Formula; Symmetry; System; Theory; Remark; E_form [eV per atom]
trigonal Zr5Te6; P-3m1; -; optB86b-vdW; doubtful: it includes the strain energy of another functional's geometry; -0.93
CoPt3Se8; R-3m; sheet, 1 layer; PET-OMat-S (machine-learned potential); doubtful: it includes the strain energy of another functional's geometry; -0.34
tetragonal Y5IrZn4; P4/mmm; -; hybrid DFT (HSE06); doubtful: it includes the strain energy of another functional's geometry; -0.51
monoclinic Ag4Cu3; C2/m; -; DFT (LDA); doubtful: it includes the strain energy of another functional's geometry; 0.08
tetragonal Sc2TiNbGe2; P-4m2; -; DFT (r2SCAN); -; -0.78
monoclinic Sr5N2Se2; C2/m; -; DFT (LDA); doubtful: it includes the strain energy of another functional's geometry; -1.33
orthorhombic V2CrRh5; Amm2; -; r2SCAN+rVV10; not the ground state; -0.34
La8Pd2Se2S3O; C2/m; -; MACE-MPA-0 (machine-learned potential); -; -1.79
A15 Ta3Sn; -; -; WC; -; -0.07
Ru5Ni; R32; -; BEEF-vdW; doubtful: it includes the strain energy of another functional's geometry; 0.07
BaRh2Ge2; I4/mmm; -; DFT-PBEsol; -; -0.77
Sn2PtS6; C2/m; sheet, 1 layer; r2SCAN+D3(BJ)+SOC; -; -0.51
monoclinic ordered CaFeO2Br0.5Cl0.5; Cm; -; DFT (r2SCAN); -; -2.27
tetragonal ordered Ta0.5Nb0.5Te4; P422; -; optB86b-vdW; -; -0.28
trigonal Hf2TiS4Se2; P-3m1; -; MACE-MPA-0+D3(BJ) (machine-learned potential); -; -1.46
hexagonal LaAg3Zn2; P63/mmc; -; optPBE-vdW; doubtful: it includes the strain energy of another functional's geometry; -0.23
monoclinic Ba2CaMgN8; C2; -; DFT (LDA); doubtful: it includes the strain energy of another functional's geometry; -0.87
Sc4TiSb5; I4/mmm; -; WC; doubtful: it includes the strain energy of another functional's geometry; -0.85
monoclinic In3Ga3STe5; Cm; -; SOGGA; doubtful: it includes the strain energy of another functional's geometry; -0.28
tetragonal Fe5Co2Rh; I4/mmm; -; hybrid DFT (HSE06); doubtful: it includes the strain energy of another functional's geometry; -0.34
tetragonal Li2BeSiSe4; I-4; -; hybrid DFT (HSE06); -; -0.99
tetragonal Li2RaGeSe4; I-42m; -; PET-MAD-S 1.6 (machine-learned potential); -; -1.27
rhombohedral Pb2Cd2SnSe5; R-3m; -; DFT (LDA); doubtful: it includes the strain energy of another functional's geometry; -0.47
orthorhombic VMo3Ru12; Imm2; -; PET-OMAD-S (machine-learned potential); -; -0.08